Simulation summary

Calculations on Mg6Ge2Si (Immm) with r2SCAN+rVV10 yield a crystal elongation from the Wulff construction of 1, an equilibrium morphology flatness of 1, a Wulff area fraction of the main facet family of 50 %, a mean specific surface energy of the Wulff polyhedron of 0.77 J/m², a formation energy of a 5 nm nanoparticle of -0.160 eV per atom and an ECS sphericity of 0.846.
Calculations on ordered AgAlSe0.5S1.5 (C2, no. 5) with r2SCAN+rVV10, without spin-orbit coupling, at 300 K yield an electron effective mass for density of states calculations of 0.23 m₀ and a m*_DOS,h of 4.54 m₀.
With DFT (r2SCAN), we obtain for MgRhSb (F-43m, no. 216) a magnetization M of 0.00 μ_B/atom.
With SCAN, we obtain for Hf5Si4 (P4_12_12, no. 92) a theoretical band gap Eg of 0.00 eV.
With DFT (r2SCAN), we obtain for orthorhombic CaMoO3 a crystal elongation from the Wulff construction of 1.003, an equilibrium morphology flatness of 1.05, a Wulff area fraction of the main facet family of 23 %, a mean specific surface energy of the Wulff polyhedron of 1.40 J/m², a formation energy of a 5 nm nanoparticle of -2.484 eV per atom and an ECS sphericity of 0.96.
With DFT (r2SCAN), we obtain for ZrV47N24 (021) (Cm, no. 8) a surface formation energy of 2.78 J/m².
Calculations on Ta2Be (I4/mcm, no. 140) with r2SCAN+rVV10 yield a mass density of 14.02 g cm⁻³, an energy relative to competing phases of -17 meV/atom, a cohesive energy of the solid of 7.04 eV per atom and a N(EF) of 0.58 per eV per atom.
Calculations on Ti3RuO8 (Immm, no. 71) with hybrid DFT (HSE06) yield a theoretical band gap Eg of 1.79 eV.
With r2SCAN+rVV10, for its lowest face, we obtain for Sc4Sb3Te (Cmmm, no. 65) an E_surf of 0.67 J/m² and an electron work function of 3.87 eV.
In the lab, GeSb4Te7 (P-3m1) shows a density of 6.503 g/cm³ (trigonal, calculated from lattice parameters). With DFT (r2SCAN), we obtain for trigonal GeSb4Te7 a mass density of 6.12 g cm⁻³, an energy relative to competing phases of 8 meV/atom and a cohesive energy of the solid of 2.61 eV per atom.
With DD-r2SCANH with spin-orbit coupling, we obtain for KNaSe2O7 (P-1, no. 2) a theoretical band gap Eg of 7.97 eV.
With DFT (r2SCAN), we obtain for a neutral vacant Ru site in WRu3 (P6_3/mmc, no. 194) a change in total supercell magnetisation on introducing a vacancy of 0.00 μB.
Calculations on Y5Pd2 (C2/c, no. 15) with DFT (r2SCAN) yield a mass density of 5.66 g cm⁻³, an energy relative to competing phases of 12 meV/atom, a cohesive energy of the solid of 4.65 eV per atom and a N(EF) of 1.17 per eV per atom.
With DFT (r2SCAN), we obtain for Mo4FeB3 (I4/mcm) a magnetization M of 0.00 μ_B/atom.
With DFT (r2SCAN), we obtain for the (102) surface of Ta2Mn (I4/mmm) (no spin) a surface formation energy of 3.12 J/m².
With DFT (r2SCAN), we obtain for Lu3C2Sb (P63/mmc) an atomic volume of 18.5 Å^3/atom.